{"formula": "RbTlSe₅", "sg": "Cm", "xc": "r2SCAN+rVV10", "first-neighbor distance r(Se–Se) [Å]": 2.36, "nearest-neighbour bond length d(Tl–Se) [Å]": 3.26, "nearest-neighbour bond length d(Rb–Se) [Å]": 3.41}